Calculated properties

## diamond cubic silicon, substitutional Co, charge -1, spin 1, about Cs symmetry, nucleus: Si with 1 Co at 2.31 Å and 3 Si at 2.34 to 2.35 Å, 2.31 Å from the atom with the most spin
r2SCAN on HSE06 geometries results
remark: the isotropic part lacks core polarization
A_iso(²⁹Si): -16.9 MHz
A_dip(²⁹Si) (A∥ = A_iso + 2A_dip): -4.77 MHz

## TiN(111) covered by a complete O layer continuing the N sublattice, with H on one third of the O atoms, H2 adsorbed, simulation cell cross-section 0.93 nm²
rev-vdW-DF2//r2SCAN+rVV10 results
remark: not checked against measurements
energy of molecular adsorption, with negative values meaning bound: -0.08 eV

## H adsorbed on clean Pt(111), coverage 22.5 nm⁻², 0.80 nm^2 surface supercell
r2SCAN+rVV10 results
remark: a rebuilt layer, which a real surface needn't reach; r2SCAN+rVV10's magnetism here may be an artefact
initial-state mean Bader charge of the surface platinum atoms that go on to bond 2 added H: -0.05 e
mean QTAIM (Bader) atomic charge of surface Pt in the modified surface, 2 added H attached: 0.05 e
average backbond length to Pt before the modification for surface Pt bound to 2 of the added H (intact backbonds only): 2.783 Å
d_bb(Pt–Pt), mean over intact back bonds, after modification, surface Pt bonded to 2 added H: 2.796 Å

## t-phase HfO2 (P42/nmc) with 6.25% La (cation-site basis) and 1.56% compensating O vacancies (O-site basis), stress-free, Hf30La2O63 SQS supercell, one configuration
r2SCAN+rVV10 results
remark: this method missed its lab check; the tetragonal cell is distorted, and is tetragonal only on average
mean static dielectric constant at fixed strain: 39.4
ε_min^S (static, smallest principal value): 25.0
intermediate principal static dielectric constant (strain-clamped): 32.5
highest principal component of the static clamped-strain permittivity: 60.6

## gaseous FeCl2(CO), name: carbonyldichloroiron
binary-encounter-Bethe (BEB) theory on Hartree-Fock orbitals with an ωB97M-V threshold results
remark: not checked against measurements; Hartree-Fock's electronic state may differ from DFT's
total ionization cross section at an incident electron energy of 10 eV: 0.0147 Å²
total ionization cross section at an incident electron energy of 12 eV: 0.296 Å²
total ionization cross section at an incident electron energy of 15 eV: 1.78 Å²
total ionization cross section at an incident electron energy of 20 eV: 4.26 Å²
total ionization cross section at an incident electron energy of 30 eV: 7.88 Å²
total ionization cross section at an incident electron energy of 50 eV: 11.0 Å²

## CrO2⁺ + Cl + 2e⁻ channel in electron ionization of gaseous CrO2Cl
CCSD(T)//ωB97X-D3(BJ) results
remark: not checked against measurements; some of this molecule's thresholds have a large triples correction; spin-contaminated
thermodynamic energy threshold E_thr at 0 K: 13.07 eV

## the aqueous cleavage of the Ga-P bond of GaCl2(H2O)-PH2 (a cluster model of GaP) by water, 3 further explicit waters, in pure water, hydrolysis
B3LYP-D4/C-PCM results
remark: this method missed its lab check; the metal has fewer neighbors than in many solids, so may react far more easily than its film; the metal may hold too few waters; ωB97M-V's barriers on metals are below measured ones
Gibbs free energy increase at 25 °C between the two points that define the ωB97M-V barrier: 48.3 kJ mol⁻¹

## InGaZnO4 quenched into the amorphous state at 270 K ps⁻¹, Ga atom (bonded to 4 O; 3.51 Å from the defect) at interstitial H (charge -1; as a hydroxyl; nearest metals Ga at 2.5 Å, Ga at 2.6 Å, Zn at 2.6 Å, In at 2.7 Å and Ga at 2.8 Å)
r2SCAN results
remark: not checked against measurements; a learned potential made the glass; it may ionize in a larger cell; metals trap two of the electrons, and in HSE06 such forms are almost never as stable as charge +1; includes a lasting rearrangement of the glass; without the cell's charged background, about 0.2 eV higher per unit of positive charge; with the core hole its sign may differ
initial-state Ga 1s binding energy relative to the average for gallium in the defect-free film: 0.02 eV
initial-state chemical shift of the Ga 1s XPS binding energy from the same atom's defect-free value: -0.10 eV

## elementary step PF3* → PF2* + F* on the Si-terminated (011) surface of IrSi (axes b < a < c)
rev-vdW-DF2 results
remark: this method missed its lab check
activation energy (E_a) relative to the adsorbed reactant state: 0.36 eV
transition-state energy relative to the gas-phase reactant: -0.94 eV

## cluster of 3 platinum atoms on a bare (10-10)-oriented wurtzite ZnO substrate, most stable structure that is 3D or stands on the surface
r2SCAN+rVV10 results
min. d(Pt–Pt), intracluster: 2.37 Å
distance to the nearest surface O atom: 2.04 Å
cluster charge by Bader (QTAIM) partitioning: -0.07 e
Σm_Hirshfeld over the cluster atoms (spin only): 1.9 μB
adhesion energy relative to the free cluster frozen in its supported geometry (positive = bound): 5.63 eV

## α-cristobalite SiO2(101) terminated by 4.9 non-geminal single silanol groups per nm², reaction O-H* + AlCl3 → O-AlCl2* + HCl (first ligand exchange), periodic surface cell, 1.63 nm²
transition-state theory on rev-vdW-DF2//r2SCAN+rVV10 results
remark: r2SCAN+rVV10 missed its lab check on barriers; a lower path may exist
log10[k(100 °C)/s⁻¹], starting from the adsorbed state: 4.1
log10[k(200 °C)/s⁻¹], starting from the adsorbed state: 5.7
log10[k(300 °C)/s⁻¹], starting from the adsorbed state: 6.8
log10[k(400 °C)/s⁻¹], starting from the adsorbed state: 7.6

## Mg in place of one Al atom 4.3 Å below the Al/Rh-terminated RhAl(110) surface
RPBE on rescaled rev-vdW-DF2 geometries results
remark: the same calculation in rev-vdW-DF2 missed its lab check on pure metals
reaction energy ΔE for host + Mg(s) → Mg-substituted host + Al(s): 0.79 eV

## gas-phase dissociation InMe2(PH3) → InMe2 + PH3
ωB97M-V//ωB97X-D3(BJ) results
remark: not checked against measurements
BDE at 0 K: 0.20 eV

## L12 Pt3Y, structure optimized with r2SCAN
r2SCAN+SOC + Boltzmann transport with a constant mean free path results
remark: not checked against measurements
relative resistivity change in a transverse magnetic field (orbital effect, averaged over three axes, B times mean free path of 100 T nm): 0.74 %
relative resistivity change in a transverse magnetic field (orbital effect, averaged over three axes, B times mean free path of 1000 T nm): 24 %
ordinary (orbital) longitudinal magnetoresistance averaged over three axes at a field–mean-free-path product of 100 T nm: 0.48 %
ordinary (orbital) longitudinal magnetoresistance averaged over three axes at a field–mean-free-path product of 1000 T nm: 23 %

## Ir(111) surface with a 1/4 ML (2×2) oxygen overlayer in fcc hollow sites, O atom (bonded to 3 Ir of the surface) of adsorbed atomic O, at a coverage of 0.98/nm²
RPBE ΔSCF on r2SCAN+rVV10 geometries results
remark: not checked against measurements
work-function-corrected O 1s binding energy shift vs. O with 2 bonded H neighbours in H2O vapour (Φ of the adsorbate-free surface added): -4.20 eV

## RuO(CH2CHCHCH2) on the (0001) surface of ruthenium
rev-vdW-DF2 results
internal Ru-O bond length of the adsorbate: 1.84 Å